Simulation summary

Ni on Hf's site in monoclinic HfO2 (P21/c) (charge +1, spin 1/2, about C1 symmetry, nucleus: Hf with 7 O at 2.03 to 2.40 Å, 2.4 Å from the atom with the most spin) was studied in PBEsol on HSE06 geometries (remark: hardly checked against measurements for such a metal; a lower, rearranged state exists; the ground state is unsure; the isotropic part lacks core polarization), where its isotropic ¹⁷⁷Hf hyperfine coupling a equals -9.32 MHz and its axial ¹⁷⁷Hf hyperfine coupling b (A∥ = a + 2b) equals -0.32 MHz.